Computed values

## CH2CCH* dissociation to CHCCH* + H* on the RuAl(110) surface exposing both Al and Ru
harmonic transition-state theory on r2SCAN+rVV10//rev-vdW-DF2 results
remark: the same calculation in rev-vdW-DF2 missed its lab check on barriers; the slab's lower magnetic state isn't used
log10 k_fwd (s⁻¹) at 200 °C: 7.1
log10 k_fwd (s⁻¹) at 300 °C: 8.1
log10 k_fwd (s⁻¹) at 400 °C: 8.9
log10 kb (s⁻¹ per site, unit coverages) at 300 °C: 7.2

## reaction Rh(EtCp)(CO)2* + O* → Rh(CO)2* + cyclo[C(CH2CH3)(O)CHCHCHCH]* on Rh(111) precovered with 7.6 O per nm², in-plane cell area 1.57 nm²
harmonic transition-state theory on rev-vdW-DF2 results
remark: this method missed its lab check on clean surfaces' barriers; the layer rearranges into a higher form than its reference, and a lower one may exist; the layer has a lower arrangement that the search missed; the barrier may be too high, as the path starts above the reactants' lowest state; the search may have missed a lower arrangement of the layer; the path may rise further; the barrier may be too low, as DFT didn't follow the whole path; a lower path may have been missed; only an estimate, as no saddle converged; may be too fast, as any rise to the separated fragments isn't counted
200 °C forward rate constant per site at unit coverages, log10(k/s⁻¹): -18.6
300 °C forward rate constant per site at unit coverages, log10(k/s⁻¹): -13.3
400 °C forward rate constant per site at unit coverages, log10(k/s⁻¹): -9.5

## reaction MoCp(CO)2(NO)* + O* → Mo(cyclo[CCHCHCHCH])(CO)2(NO)* + OH* on Mo(321) precovered with 10.8 O per nm², in-plane cell area 1.67 nm²
harmonic transition-state theory on rev-vdW-DF2 results
remark: this method missed its lab check on clean surfaces' barriers; may be too fast, as any rise to the separated fragments isn't counted
200 °C forward rate constant per site at unit coverages, log10(k/s⁻¹): -14.7
300 °C forward rate constant per site at unit coverages, log10(k/s⁻¹): -9.8
400 °C forward rate constant per site at unit coverages, log10(k/s⁻¹): -6.4

## the reaction TiI4* + Al* → TiI3* + AlI* on Al-terminated Al3Ti(110) precovered with 17.1 Al per nm², 1.4 nm² cell
harmonic transition-state theory on r2SCAN+rVV10//rev-vdW-DF2 results
remark: the same calculation in rev-vdW-DF2 missed its lab check on clean surfaces' barriers; an adsorbed state may be short-lived; it may split as it lands; the surface itself rearranges; the layer rearranges into a higher form than its reference, and a lower one may exist; only an estimate, as no saddle converged; may be too fast, as any rise to the separated fragments isn't counted
200 °C forward rate constant per site at unit coverages, log10(k/s⁻¹): 11.0
300 °C forward rate constant per site at unit coverages, log10(k/s⁻¹): 11.3
400 °C forward rate constant per site at unit coverages, log10(k/s⁻¹): 11.4

## Si2Cl6(ads) → SiCl2SiCl3(ads) + Cl(ads) on Si-terminated CoSi2(111) at an Cl precoverage of 8.1 nm⁻², in-plane cell area 1.12 nm²
harmonic transition-state theory on r2SCAN+rVV10//rev-vdW-DF2 results
remark: the same calculation in rev-vdW-DF2 missed its lab check on clean surfaces' barriers; the surface itself rearranges; the saddle has no imaginary mode on a rigid slab; the layer rearranges into a higher form than its reference, and a lower one may exist; the saddle is mainly another motion than the bond's breaking; may be too fast, as any rise to the separated fragments isn't counted
log10 k_fwd (s⁻¹) at 200 °C: -33.1
log10 k_fwd (s⁻¹) at 300 °C: -25.3
log10 k_fwd (s⁻¹) at 400 °C: -19.8

## the reaction Ir(acac)(CO)2* → Ir(CH3C(O)CC(CH3)O)(CO)2* + H* on Ir(111) precovered with 5.0 C2H5 per nm², 1.61 nm² cell, acac: acetylacetonate
harmonic transition-state theory on r2SCAN+rVV10//rev-vdW-DF2 results
remark: the same calculation in rev-vdW-DF2 missed its lab check on clean surfaces' barriers; the barrier may be too low, as DFT didn't follow the whole path; DFT didn't follow the whole path; may be too fast, as any rise to the separated fragments isn't counted
log10 k_fwd (s⁻¹) at 200 °C: -6.3
log10 k_fwd (s⁻¹) at 300 °C: -2.7
log10 k_fwd (s⁻¹) at 400 °C: -0.1
log10 of the reactive sticking probability at 300 °C, assuming no blocking by the layer: -4.9

## reaction ZrF4* + H* → ZrF3* + HF* on Al-terminated D023-ZrAl3(110)
harmonic transition-state theory on rev-vdW-DF2 results
remark: this method missed its lab check on barriers; a lower minimum lies just before the saddle
200 °C forward rate constant per site at unit coverages, log10(k/s⁻¹): -18.4
300 °C forward rate constant per site at unit coverages, log10(k/s⁻¹): -12.6
400 °C forward rate constant per site at unit coverages, log10(k/s⁻¹): -8.6

## reaction Ru(C6H6)(tmm)* → Ru(CH2C(CH)CH2)(C6H6)* + H* on Ru(0001) precovered with 3.1 tmm per nm², 1.59 nm² cell, tmm: trimethylenemethane
harmonic transition-state theory on RPBE//rev-vdW-DF2 results
remark: may be too fast, as any rise to the separated fragments isn't counted; the reactant is unbound in this method, so this means little
log10 k_fwd (s⁻¹) at 200 °C: -20.3
log10 k_fwd (s⁻¹) at 300 °C: -14.6
log10 k_fwd (s⁻¹) at 400 °C: -10.6

## MoOCl4* → MoCl4* + O* on the Si-terminated Mo3Si(110) surface with 5.9 CH3/nm² preadsorbed, in-plane cell area 1.35 nm²
harmonic transition-state theory on optB88-vdW//rev-vdW-DF2 results
remark: the same calculation in rev-vdW-DF2 missed its lab check on clean surfaces' barriers; the layer rearranges into a higher form than its reference, and a lower one may exist; may be too fast, as any rise to the separated fragments isn't counted
log10 k_fwd (s⁻¹) at 200 °C: 5.0
log10 k_fwd (s⁻¹) at 300 °C: 6.3
log10 k_fwd (s⁻¹) at 400 °C: 7.2
log10 of the reactive sticking probability at 300 °C, assuming no blocking by the layer: 0.0

## reaction Sc(Me-amd)Cp2* → Sc(cyclo[CCHCHCHCH])(Me-amd)(Cp)* + H* on Al/Sc-terminated Al3Sc(111) precovered with 6.9 H per nm², 2.03 nm² cell, Me-amd: N,N'-dimethylacetamidinate
harmonic transition-state theory on r2SCAN+rVV10//rev-vdW-DF2 results
remark: the same calculation in rev-vdW-DF2 missed its lab check on clean surfaces' barriers; the surface itself rearranges; the search may have missed a lower arrangement of the layer; may be too fast, as any rise to the separated fragments isn't counted
log10 k_fwd (s⁻¹) at 200 °C: -0.6
log10 k_fwd (s⁻¹) at 300 °C: 1.7
log10 k_fwd (s⁻¹) at 400 °C: 3.3
log10 of the reactive sticking probability at 300 °C, assuming no blocking by the layer: -9.3

## the reaction NbCl5* → NbCl4* + Cl* on Si-terminated NbSi2(10-12) precovered with 3.3 N(CH3)2 per nm², 1.53 nm² cell
harmonic transition-state theory on optB88-vdW//rev-vdW-DF2 results
remark: the same calculation in rev-vdW-DF2 missed its lab check on clean surfaces' barriers; the layer rearranges into a higher form than its reference, and a lower one may exist; the saddle has no imaginary mode on a rigid slab; the surface itself rearranges; the search may have missed a lower arrangement of the layer; may be too fast, as any rise to the separated fragments isn't counted
log10 k_fwd (s⁻¹) at 200 °C: 11.2
log10 k_fwd (s⁻¹) at 300 °C: 11.5
log10 k_fwd (s⁻¹) at 400 °C: 11.7

## reaction Al(CH3CH(CH2)CH3)3* → Al(CH3CH(CH2)CH3)2* + CH3CH(CH2)CH3* on Al/Ni-terminated NiAl(110) precovered with 1.8 acac per nm², 1.64 nm² cell, acac: acetylacetonate
harmonic transition-state theory on rev-vdW-DF2 results
remark: this method missed its lab check on clean surfaces' barriers; may be too fast, as any rise to the separated fragments isn't counted
log10 k_fwd (s⁻¹) at 200 °C: 10.4
log10 k_fwd (s⁻¹) at 300 °C: 10.8
log10 k_fwd (s⁻¹) at 400 °C: 11.1
log10 of the reactive sticking probability at 300 °C, assuming no blocking by the layer: -0.3